First-principles data

PBEsol gives Mn3C2(0001) surface [R-3c, #167] (slab thickness = 4.4 Å) a net magnetization of 1.3 Bohr magnetons per atom. PBEsol predicts that Ru3Co3Ni2Al4(100) surface [P2/m, #10] (slab thickness = 12.1 Å) has a net magnetization of 0.2 Bohr magnetons per atom. PBEsol gives Fe4Ni5(010) surface [Immm, #71] (slab thickness = 17.6 Å) (remark: doubtful: a label or description may not fit the structure that was computed) a net magnetization of 1.6 Bohr magnetons per atom. PBEsol predicts that the (100) surface of ZrCoSi3 [Cmmm] (3.8 Å film) has a net magnetization of 0.1 Bohr magnetons per atom. r²SCAN predicts that Cs2Rb2RhO4 [Cm] has a net magnetization of 0.3 Bohr magnetons per atom. r²SCAN gives Cu2CoBr4(101) surface [I-42m, #121] (slab thickness = 14.8 Å) a net magnetization of 0.4 Bohr magnetons per atom. r²SCAN predicts that Rh6NiPt [Cmmm] (remark: doubtful) has a net magnetization of 0.3 Bohr magnetons per atom. optB88-vdW predicts that TiHf2NbO8(100) surface [Cmmm, #65] (slab thickness = 10.1 Å) has a net magnetization of 0.1 Bohr magnetons per atom.